Simulation summary

AuGaS2 in R-3m by r2SCAN → atomic volume 20.2 Å³ per atom
ScCuAlIn in Pmmm by r2SCAN → atomic volume 17.8 Å³ per atom
rhombohedral SrCa2Zn2Si2 (strontium calcium zinc silicide) in R-3m, No. 166 by MACE-MPA-0 (machine-learned potential) → lowest ω_opt(Γ) (< 0 if imaginary) 57.42 cm^-1
NbS in P-3m1, Ti substituting for Nb, 1 in 18 by r2SCAN → density of states within about 0.4 eV of the Fermi energy 0.605 states/eV per atom
orthorhombic Ag2SnTiS4 (silver tin titanium sulfide) in Pmn2_1, No. 31 by PBEsol (remark: doubtful) → hole eff. mass (directional harmonic avg.) 0.963 m_0
(10-10) hexagonal Ba-Ca-Pd compound BaCa3Pd surface in P6_3/mmc, No. 194, 21.1 Å film by r2SCAN → average distance from each atom to its closest neighbor 3.111 Å, geometric slab thickness excluding atomic radii 19.55 Å, minimum interatomic distance 2.832 Å
Li5ReN4 in Pmmn, (010) surface, 10.0 Å film by r2SCAN (remark: doubtful: it includes the strain energy of another functional's geometry) → surface energy σ 1.05 J/m²
monoclinic Pb4SnS4Se in C2/m, No. 12, neutral tin self-interstitial, 30-atom cell, from the pure elements by LDA (remark: doubtful: it includes the strain energy of another functional's geometry) → E_form 2.15 eV
TiNbMo2N4 in P-6m2, (11-20) surface, 4.3 Å film by HISS → theoretical band gap E_g 0.00 eV
Au3Ag3Al2 in P-62m, (10-10) surface, 6.3 Å film by EAM (force field) → surface energy σ 1.00 J/m²
(11-20) rhombohedral Ba-Pd-Ni-Zn compound BaPdNiZn surface in R3m, No. 160, 6.5 Å film by HSE06 → density of states within about 0.2 eV of the Fermi energy 0.469 states/eV per atom
VOF2 in Pnn2, Mn substituting for V, 1 in 8 by PBEsol → theoretical E_gap (HOMO-LUMO) 0.000 eV
rhombohedral InAl6Sb7 (indium aluminum antimonide) in R3m, No. 160, neutral aluminum vacancy (site 6 of 6), 42-atom cell by HSE06 → theoretical E_gap (HOMO-LUMO) 0.000 eV
tetragonal Hf-Pd-Ag compound HfPd2Ag in P4/mmm, No. 123, neutral antisite silver on the hafnium sublattice, 32-atom cell by r2SCAN → mean radial shift ⟨Δr⟩ of the defect's first neighbours (negative if inward) 0.046 Å, largest displacement of a host atom 0.075 Å
(10-10) rhombohedral Fe-Pt-Ni compound Fe2PtNi surface in R-3m, No. 166, 6.8 Å film by PET-OMat-S (machine-learned potential) → surface energy σ 2.03 J/m²
monoclinic Ba2Sr2SnS5 (barium strontium tin sulfide) in Cm, No. 8 by SCAN → hole eff. mass (directional harmonic avg.) 0.434 m_0, median photon energy hν for optical transitions 5.025 eV